When a surface Ru atom (bonded to 9 Ru, and to N of the adsorbate; 0.1 Å above the adsorbate-free surface's top heavy atom) beside reacted SiH2(NHtBu)2 (split into C8H21N2Si (on Ru) and H (on Ru)) on bare Ru(0001) (coverage 0.63 per nm²) is calculated with PBEsol ΔSCF on r²SCAN+rVV10 geometries (remark: its lab check passed, but had no case like this; other products may be lower), the binding energy of the Ru 3d5/2 photoemission line (zero at the Fermi level, calibrated using one measured line) is 279.83 eV and the Ru 3d5/2 BE shift from the substrate signal is -0.16 eV.